First-principles data

According to DFT-LDA, a neutral germanium-on-antimony antisite defect in trigonal Ge2SbGaTe5 [P3m1] (supercell size: 36 atoms, reference: pure elements) (remark: doubtful: it includes the strain energy of another functional's geometry) has a defect formation energy of 0.3 eV.

At the PBE+D3 level, a neutral gallium-on-arsenic antisite defect in CuAu-I ordered In0.5Ga0.5As [P-4m2] (supercell size: 32 atoms, reference: pure elements) (remark: doubtful: it includes the strain energy of another functional's geometry) shows a defect formation energy of 1.8 eV.

At the GGA-PBEsol level, a neutral silicon-on-tungsten antisite defect in monoclinic ordered W0.5Mo0.5Ge0.5Si1.5 [P21/m] (supercell size: 24 atoms, reference: pure elements) (remark: doubtful: it includes the strain energy of another functional's geometry) shows a defect formation energy of 4.2 eV.

According to PBE+D3(BJ), a neutral tellurium-on-platinum antisite defect in trigonal platinum ditelluride [P-3m1] (tellurium-rich, 27 atoms/cell) (remark: doubtful) has a defect formation energy of 0.8 eV.

At the DFT-LDA level, a neutral sulfur-site vacancy (site 1 of 2) in trigonal ordered MoSSe0.5Te0.5 [P3m1] (supercell size: 24 atoms, reference: pure elements) (remark: doubtful: it includes the strain energy of another functional's geometry) shows a defect formation energy of 3.9 eV.

According to GGA-PBEsol, a neutral Nb-on-Zr antisite (site 2 of 2) in Zr3NbC4 [R-3m] (32-atom cell, from the pure elements) has a defect formation energy of 0.4 eV.

According to DFT-LDA, a neutral interstitial hydrogen atom in monoclinic Ga3AlGeO8 [Cm] (supercell size: 26 atoms, reference: pure elements) (remark: doubtful: it includes the strain energy of another functional's geometry) has a defect formation energy of 1.2 eV.

At the revPBE level, a neutral copper-on-platinum antisite defect in trigonal PtCuAl3 [P3m1] (supercell size: 30 atoms, reference: pure elements) (remark: doubtful: it includes the strain energy of another functional's geometry) shows a defect formation energy of 2.0 eV.

At the DFT-LDA level, a neutral tellurium-on-germanium antisite defect in rhombohedral germanium telluride (germanium-rich, 32 atoms/cell) (remark: doubtful: it includes the strain energy of another functional's geometry) shows a defect formation energy of 1.2 eV.

At the GGA-PBE level, a neutral sodium-site vacancy (site 2 of 2) in rhombohedral ordered NaTa0.5Nb0.5O3 [R3] (supercell size: 40 atoms, reference: pure elements) shows a defect formation energy of 4.2 eV.

According to DFT-LDA, a neutral W-on-Hf antisite in HfWO5 [Pmc21] (28-atom cell, from the pure elements) (remark: doubtful: it includes the strain energy of another functional's geometry) has a defect formation energy of 5.2 eV.

At the GGA-PBEsol level, a neutral interstitial lithium atom in rhombohedral ordered CuIn0.5Al0.5O2 [R-3m] (supercell size: 32 atoms, reference: pure elements) (remark: doubtful: it includes the strain energy of another functional's geometry) shows a defect formation energy of -0.3 eV.